When an F atom (bonded to C; one of 2 alike) of intact adsorbed CHF3 on fluorinated monoclinic HfO2(-111), with 18.3 F per nm² (coverage 0.76 per nm²) is calculated with PBEsol ΔSCF on r²SCAN+rVV10 geometries (remark: its lab check passed, but had no case like this; the surface is metastable, as it has a lower form), the binding energy E$_{b}$ of the fluorine 1s level with respect to the vacuum level of the surface without adsorbates (calibrated to one measured line) is 694.31 eV.

We ran HSE06-D3(BJ)//r²SCAN+rVV10 with a CCSD(T) cluster correction on the etch step (*O)SiF3 + HF(g) + NH3(g) → *OH + NH3(g) + SiF4(g) (HF breaking the last Si-O back bond, with NH3 as the proton's relay; once the site has reacted with 2 HF) on α-cristobalite SiO$_{2}$(101) at 4.9 NH$_{2}$/nm² (computational cell spanning 1.63 nm² in the surface plane) (remark: not checked against measurements; a better way to the gas may need less; the surface is metastable, as it has a lower form) and found that its total desorption energy of the two gaseous products is 1.09 eV.

When AlH3(N(CH3)3) adsorbed on Al-terminated γ-TiAl(110) precovered with 8.8 CH3 per nm² (1.37 nm² of surface per periodic cell) is calculated with optB88-vdW//rev-vdW-DF2 (remark: the same calculation in rev-vdW-DF2 missed its lab check on clean surfaces; the surface itself rearranges; the layer rearranges into a lower form than its reference; it may split as it lands; the search may have missed a lower arrangement of the layer; may include a further rebuilding of the surface; the layer is metastable), the energy of adsorption (negative = exothermic) is -1.49 eV and the weakening of adsorption relative to the clean surface (positive if weaker) is 0.33 eV.

We ran r²SCAN molecular dynamics on the recoil ejection of Mo from the surface of initially bare Mo(110), then modified (added F: 1.2 per nm²) (kick along the outward normal to the Mo atom, which has 10 Mo-Mo and 1 Mo-F bonds to the surface and lies 1.48 Å below the highest atom, 0.84 nm² cell at 0 K, one trajectory after a recoil of 8.21 eV) and found that its spin moment inside the atomic spheres of the molybdenum at 14.31 fs is 0.00 μB, its spin moment inside the atomic spheres of the molybdenum at 26.78 fs is 2.25 μB, its spin moment inside the atomic spheres of the molybdenum at 43.57 fs is 3.26 μB, its spin moment inside the atomic spheres of the molybdenum at 62.48 fs is 3.88 μB, its spin moment inside the atomic spheres of the molybdenum at 82.1 fs is 4.17 μB and its spin moment inside the atomic spheres of the molybdenum at 108.25 fs is 4.35 μB.

We ran r²SCAN+rVV10 on an AgBiP$_{2}$S$_{6}$ monolayer isostructural with monolayer CuInP$_{2}$S$_{6}$ (high-symmetry nonpolar form, at the FE lattice parameters) (remark: not checked against measurements; it has no polar well) and found that its energy relative to the polar phase is -0.3 meV per 10-atom cell.

When a complex of interstitial C and a Ti atom occupying a Si lattice site in 4H-carborundum (global-minimum configuration found for each charge state) is calculated with DFT-HSE06 (remark: not checked against measurements), the ε(0/-1) − E$_{VBM}$ at ΔV/V = -1.5% (hydrostatic) is 2.277 eV, the ε(0/-1) − E$_{VBM}$ at ΔV/V = +1.5% (hydrostatic) is 2.194 eV, the ε(0/-1) − E$_{VBM}$ at -2% biaxial (001) strain is 2.281 eV, the ε(0/-1) − E$_{VBM}$ at +2% biaxial (001) strain is 2.024 eV, the CTL (0/-1) from the valence band edge at -1% strain, [100] uniaxial loading, most favourable orientation is 2.161 eV and the CTL (0/-1) from the valence band edge at +1% strain, [100] uniaxial loading, most favourable orientation is 2.164 eV.

When polar orthorhombic (Pca21) ZrO2 with Al on 12.5% of the cation sites and compensating vacancies on 3.12% of the O sites, with the dopants filling adjacent cation planes in turn, normal to the polar phase's c axis (stress-free, Zr28Al4O62 cell, single domain, axis 1 the long one and 3 along the polarization as counted from fluorite) is calculated with DFT-HSE06 (remark: not checked against measurements; the polar phase is strongly distorted; uncertain, as one strain is very soft), the piezoelectric strain constant d$_{33}$ is -11.0 pm/V, the piezoelectric strain constant d$_{31}$ is -42.7 pm/V, the piezoelectric strain constant d$_{32}$ is -11.2 pm/V, the piezoelectric strain constant d$_{15}$ is -64.9 pm/V and the piezoelectric strain constant d$_{24}$ is 16.1 pm/V.

We ran PBEsol + non-self-consistent spin-orbit coupling on rescaled r²SCAN geometries on an unsupported (0001) film with a thickness of 1.78 nm, made of hexagonal Re (rhenium) in P6$_{3}$/mmc, No. 194 (8-layer slab at 300 K, current in the [11$\bar{2}$0] direction) (remark: not checked against measurements) and found that its ballistic electrical conductance per unit transverse length is 23.1 G₀/nm, its specific ballistic conductance G$_{b}$/A is 1.00 ×10¹⁵ S/m², its ballistic conductance per area normalized to the bulk value is 1.03 and its σ/σ$_{bulk}$ in the constant relaxation time approximation with τ = τ$_{bulk}$ is 1.08.

When the reaction Si-Si + H2 → Si-H + H-Si of one molecule with one Si-Si bond in amorphous hydrogenated silicon-rich nitride (SiN:H) with 13 atomic percent hydrogen (simulation cell Si$_{52}$N$_{56}$H$_{16}$) (one bond selected for low TS energy, r = 2.26 Å, CN(attacked Si) = 3 N + 1 Si, CN(leaving Si) = 3 N + 1 Si, angles to the bond at the leaving atom 96°, 109° and 122°) is calculated with rev-vdW-DF2 on r²SCAN+rVV10 geometries (remark: barely checked against measurements; the glass is a bond-switching model; probably about 0.2 eV too low, to judge by coupled cluster on molecules; a higher saddle may lie on the way), the transition state energy E$_{TS}$ (referenced to the free gas and pristine glass) is 1.75 eV and the energy barrier relative to the most stable pre-reaction complex at the bond is 1.91 eV.

When a complex of a Ga vacancy defect and a Sc atom occupying a Ga lattice site in wurtzite gallium mononitride (charge -2, spin 1/2, about C1 symmetry, nucleus: Ga with 4 N at 1.92 to 1.95 Å, 1.93 Å from the atom with the most spin) is calculated with PBEsol on HSE06 geometries, the ⁶⁹Ga quadrupole coupling constant is -13.5 MHz and the ∫(ρ↑ − ρ↓) dV over the atom's Voronoi cell is 0.000 electrons.

When an F atom (bonded to Ti of the surface; one of 3 alike) of reacted SF4 (split into S (on Si and Ti), 3 × F (on Ti) and F (on Si and Ti)) on TiSi$_{2}$(001) (Strukturbericht C54, clean surface) (surface concentration Γ = 0.64 nm⁻²) is calculated with RPBE ΔSCF on r²SCAN+rVV10 geometries (remark: not checked against measurements; the thin slab distorts; the surface is metastable, as it has a lower form; other products may be lower), the ΔE$_{B}$(F 1s) + Φ(adsorbate-free surface), relative to the average over 4 F bonded to S in gaseous SF$_{4}$ is -6.37 eV.

When a Zr atom occupying a C lattice site in orthorhombic Si$_{2}$CN$_{4}$ (silicon carbodiimide nitride) in Aea2, No. 41 (for atomic reservoirs at Δμ(Zr) = -4.49 eV and Δμ(C) = 0 eV, zero being the pure element) is calculated with r²SCAN with HSE06 band edges (remark: the host itself is unstable; the chemical potentials are unsure; not converged with the cell's size; not checked against measurements), the formation energy in the +2 charge state with the Fermi level at the valence band maximum is 1.99 eV, the formation energy in the 0 charge state with the Fermi level at the valence band maximum is 4.23 eV and the defect formation enthalpy with the Fermi energy at midgap is 4.23 eV.

We ran DD-RSH-CAM on Se on O's site in cubic SrTiO3 in Pm-3m (remark: a further charge may be stable) and found that its most positive stable charge is 4 e and its minimum stable charge q$_{min}$ is 0.00 e.

When a complex of an O vacancy defect and a Si atom occupying an Y lattice site in cubic yttrium sesquioxide in Ia$\bar{3}$, No. 206 (charge 0, spin 1/2, on the Y site with 6 O at a mean 2.28 Å, about C1 symmetry, nucleus: O with 3 Y at 2.17 to 2.20 Å, 3.36 Å from the atom with the most spin) is calculated with r²SCAN on HSE06 geometries (remark: this charge is never the stable one), the C$_{Q}$(¹⁷O) is 0.68 MHz and the ∫(ρ↑ − ρ↓) dV over the atom's Voronoi cell is 0.022 electrons.

When an O atom (bonded to 2 In and 1 Ga; 2.98 Å from the defect) at an O vacancy with one H 2.6 Å away (charge -1; as H on metal; the missing O was bonded to 1 In, 1 Ga and 1 Zn; the metals nearest to the vacant site are In at 1.5 Å, Ga at 1.6 Å, Ga at 2.6 Å, Ga at 3.5 Å and Ga at 3.6 Å) in glassy InGaZnO$_{4}$ is calculated with HSE06 on r²SCAN geometries (remark: such values missed their lab check; a learned potential made the glass; the structure isn't a minimum in HSE06; metals trap two of the electrons, and in HSE06 such forms are almost never as stable as charge +1), the oxygen-17 quadrupolar coupling C_Q is 5.93 MHz.

When the band of the Si-N stretch of NH2 bonded to Hf and Si (mixed with the motion of the slab's own bonds; 5 modes per cell) at the reacting site before the step N-HfCl3* + N2H4 → N-HfCl2(NHNH2)* + HCl (earlier: HfCl4 binds at N-H and loses Cl as HCl) on β-Si$_{3}$N$_{4}$(0001) with NH$_{2}$ and NH coverages of 6.0 and 6.0 nm⁻² (cell covering 1.5 square nanometres) is calculated with r²SCAN+rVV10 (remark: such values missed their lab check in r2SCAN+rVV10), the lowest harmonic frequency in the band is 768 cm-1, the ν̃_harm of the band's highest-wavenumber component is 841 cm-1, the harmonic vibrational wavenumber for light polarised along the surface normal is 829 cm-1 and the harmonic frequency ω as probed by a surface-parallel IR field is 784 cm-1.